- CrTiSi3C5 in P3m1: WC magnetic moment 0.20 Bohr magnetons per atom
- orthorhombic AuPtCuMn in Pmmm, no. 47: OFR2 magnetic moment 0.00 Bohr magnetons per atom
- LaNiO4 in P-1, -2% uniaxial strain along [001]: DFT-PBEsol magnetic moment 0.16 Bohr magnetons per atom
- tetragonal Co2AgBO4 in I-42m, no. 121: DFT-r2SCAN (remark: not the ground state) magnetic moment 0.75 Bohr magnetons per atom
- triclinic CrGeF6 in P-1, no. 2, cell parameters taken from CuGeF6: DFT-PBEsol magnetic moment 0.50 Bohr magnetons per atom
- NdSF in Cmme: B1WC magnetic moment 0.00 Bohr magnetons per atom
- Na2AuCoO4 in Cm, +0.75% biaxial strain in the (100) plane: DFT-PBEsol (remark: doubtful: it relaxed to a cell whose proportions differ from the given one's by over 8%) magnetic moment 0.00 Bohr magnetons per atom
- trigonal SnIr2MnSc2 in P-3m1, no. 164: r²SCAN+rVV10 magnetic moment 0.70 Bohr magnetons per atom